Calculated properties

TaRhAl (Imma, no. 74)
functional: HSE06 hybrid DFT
remark: without LO-TO splitting
highest Γ-point phonon frequency: 512 1/cm

CsNaHgF6 (P312, no. 149)
functional: r2SCAN meta-GGA
N(E) within ~0.2 eV of EF: 1.210 states/eV per atom